Calculated properties

SrCaO2 in P4/mmm by GGA-PBE (remark: doubtful: it includes the strain energy of another functional's geometry) -> energy relative to the composition-weighted average of SrO and CaO in their Fm3̄m forms 48.25 meV atom⁻¹